First-principles data

isolated system of one neutral oxygen atom and one neutral nickel atom, collision: head-on, energy: CM frame, electronic state: lowest found
functional: scalar-relativistic Hartree-Fock
remark: not checked against measurements
r_min(E = 3 eV): 1.393 angstrom
r_min(E = 10 eV): 1.190 angstrom
r_min(E = 30 eV): 0.982 angstrom
r_min(E = 100 eV): 0.742 angstrom
r_min(E = 300 eV): 0.553 angstrom
r_min(E = 1000 eV): 0.3831 angstrom